Calculated properties

DD-PBE0+SOC run on RbK2Cu3Sb2 in R-3m, on the lattice of RbK2Cu3As2 finished: calculated band gap = 1.6 eV
PBEsol+DMFT run on molybdenum ruthenium iridium oxide (MoRuIrO6) in P3m1, trigonal, -3.6% biaxial strain in the (0001) plane, other dimensions held finished: calculated band gap = 0.0 eV
SOGGA11 run on intermetallic Nb2MoNi in Fm-3m, cubic, on the lattice of Nb2MoRu finished: calculated band gap = 0.0 eV
DFT-r2SCAN run on ordered Si1.5Ge0.5C3 in Cm, monoclinic, -2.4% uniaxial strain along [100] finished: calculated band gap = 0.7 eV
HSEsol run on Cs3MoO3H3 in R3, rhombohedral finished: calculated band gap = 4.0 eV
DFT-r2SCAN run on AgGaSO in C2, monoclinic (remark: doubtful: a label or description may not fit the structure that was computed) finished: calculated band gap = 0.4 eV
DFT-r2SCAN run on intermetallic ScCo2Al5 in I4/mmm, tetragonal finished: calculated band gap = 0.0 eV
HISS run on dysprosium oxyfluoride in R-3m, rhombohedral finished: calculated band gap = 0.0 eV
HSE12s run on HfPtS3Te in P3m1, trigonal, +1.5% uniaxial strain along [0001] finished: calculated band gap = 0.9 eV
r2SCANh run on Hf2Sn3S6Se4 in P3m1, at 3 GPa (remark: doubtful: the step to a band edge, which was taken from another method's bands, may not hold here) finished: calculated band gap = 1.4 eV
DD-RSH-CAM run on PdO2F2 in P-1, at 1 GPa finished: calculated band gap = 3.2 eV
rev-vdW-DF2 run on NbW3S2Se6 in P-6m2, hexagonal finished: calculated band gap = 0.0 eV
PBEsol+DMFT run on lead ruthenium oxide (PbRuO3) in P2_1/m, monoclinic, at 8 GPa finished: calculated band gap = 0.4 eV
HSEsol run on Li9NO3 in Pm-3m, cubic finished: calculated band gap = 4.4 eV
DFT-HSE06 run on Sc6AsN5 in P31m, trigonal finished: calculated band gap = 2.7 eV
DFT-HSE06 run on hafnium titanium nickel antimonide (Hf2Ti4NiSb) in Pm, monoclinic, -0.8% biaxial strain in the (100) plane finished: calculated band gap = 0.0 eV
HSEsol run on Ba3Sr3Ir3Al2Ga in Cm, monoclinic, -0.8% uniaxial strain along [010] finished: calculated band gap = 0.0 eV
DFT-HSE06 run on wolframite-type InVO4 in P2/c, +0.8% biaxial strain in the (001) plane finished: calculated band gap = 3.0 eV
DFT-HSE06 run on titanium vanadium indium boride (TiV3In2B2) in P3m1, trigonal, on the lattice of TiV3In2C2 finished: calculated band gap = 0.0 eV
DFT-HSE06 run on Sr2CaIrS6 in P21/c finished: calculated band gap = 0.0 eV
DFT-HSE06 run on CSi3 in Pmmn finished: calculated band gap = 0.0 eV
DFT-r2SCAN run on carbon dioxide in P2_1/c, monoclinic finished: calculated band gap = 8.0 eV
rVV10 run on lanthanum tin bromide (La2SnBr2) in R-3m, rhombohedral, on the lattice of La2SnI2 finished: calculated band gap = 0.3 eV
DFT-PBEsol run on Ag5FBr4 in I4/mmm, tetragonal finished: calculated band gap = 0.0 eV